When Mg3SSeTe (P3m1) is calculated with SevenNet-0 (machine-learned potential), the elastic constant C44 is 14.60 GPa, the Poisson's ratio (Hill average) is 0.320, the longitudinal speed of sound in a polycrystal is 4.652 km/s, the transverse speed of sound in a polycrystal is 2.396 km/s and the elastic Debye temperature is 263.4 K.
When CsLaNF (R3m) (+3% uniaxial deformation along [11-20], cell otherwise fixed) is calculated with PBE, the energy relative to the unstrained cell is 5.502 meV/atom and the uniaxial stress, positive in tension is 2.652 GPa.